IrPd₆Pt₉P₂ (C2/m), along: 0 0 1 by r2SCAN meta-GGA → ideal strength in tension 4.6 GPa, tensile strain at maximum stress 9 %